LiZrSiAs (P4/nmm) | isotropic Eliashberg theory in PBEsol | Tc (isotropic Migdal–Eliashberg): 0.0 K
BaPbBr3Cl (Pmc21) | hybrid DFT (HSE06) | calculated lowest direct bandgap: 4.17 eV | calculated energy gap including spin-orbit interaction: 3.35 eV
Rb3InAs2 (Ibam) | r²SCAN+rVV10 | total magnetic moment per atom: 0.00 μB per atom
Sr2Pd2Cd (Immm) | isotropic Eliashberg theory in PBEsol | Tc (isotropic Migdal–Eliashberg): 0.0 K
Li5Sc2TaO8 (C2) | DD-r²SCANH with spin-orbit coupling | calculated band gap: 6.30 eV
BaRhH3 (Pm-3m) | DFT (r2SCAN) (remark: the magnetic order is undecided) | site magnetic moment (max.): 0.07 μ_B | magnetization: 0.03 T | absolute value of the spin polarization at EF: 3 % | E(lowest non-FM order) − E(FM): 1 meV per magnetic atom
Sc3CBi (Pm-3m) | DFT (r2SCAN) | mean atomic volume: 19.0 Å^3/atom
KNdGeS4 (P21) | DFT (r2SCAN) | E_nonpolar − E_polar: 7.6 meV per atom
KAgO2 (Cmcm) | G0W0 with spin-orbit coupling | calculated band gap: 3.27 eV
Na2BaUOS4 (Pm) | hybrid DFT (HSE06) | calculated band gap: 1.65 eV
Rh3Zn (I4/mmm) | DFT (r2SCAN) | total magnetic moment per atom: 0.00 μB per atom
Li4RuH5 (I4/m) | DFT (r2SCAN) | ħω_p (r²SCAN): 3.56 eV | 300 K resistivity of 8-nm-wide square nanowires calculated with the r²SCAN functional: 11.3 micro-ohm cm | Ziman resistivity ρe-ph at T = 77 K (r²SCAN): 1.23 micro-ohm cm | phonon-limited temperature coefficient of resistivity α (r2SCAN, 300 K): 0.511 % per K | r2SCAN Drude scattering time τ at 300 K: 25.1 fs | ratio of the resistivity along the least conductive direction to that along the most conductive: 7.03
Cd2P3Cl (C2/c) | an optimally tuned hybrid (PBE-based) | tuned fraction of short-range exact exchange: 39.0 % | spread of the WF selected for tuning: 1.52 Å²
CaMgHf2N4 (R-3m) | DFT (r2SCAN) | optical dielectric constant calculated with r2SCAN: 7.64
NaSc4Se5 (R-3m) | r²SCAN+rVV10 | mean atomic volume: 21.1 Å^3/atom
LiPt2Cu (P-3m1) | DFT (r2SCAN) | total magnetic moment per atom: 0.00 μB per atom
LiLuTl2 (P4/mmm) | linear response in PBEsol, with spin-orbit coupling | EPC constant λ calculated with SOC: 0.48
Cu2TlGa5 (P4/nmm) | DFT (r2SCAN) | formation energy: -0.03 eV/atom
Ba2Ca2Sb2Te (P212121), temperature: 300 | Boltzmann equation in PET-MAD, on a structure that the potential relaxed and DFT didn't | proportion of lattice thermal conductivity due to interband phonon tunnelling at 300 K (Boltzmann transport, machine-learned interatomic potential): 29 % | relative weight of the four-phonon channel in the scattering of phonons that carry heat, from MLIP-based Boltzmann transport at 300 K: 7 % | Λ at κ_cum/κL = 0.5 (MLP-based phonon BTE, 300 K): 7.9 nm
NaLi3B4O8 (P1) | DFT (r2SCAN) | total magnetic moment per atom: 0.00 μB per atom
Zr6RuSb2 (I4/mmm) | DFT (r2SCAN) | total magnetic moment per atom: 0.00 μB per atom
SrGaSi (Pmmm) | DFT (r2SCAN) | calculated band gap: 0.00 eV
K4Li3Be3(BF4)F12 (P3) | r²SCAN+rVV10 (remark: without LO-TO splitting) | ω_max(Γ): 1135 cm-1
YTiO3F (C2/m) | DFT (r2SCAN) | static relative permittivity: 14.6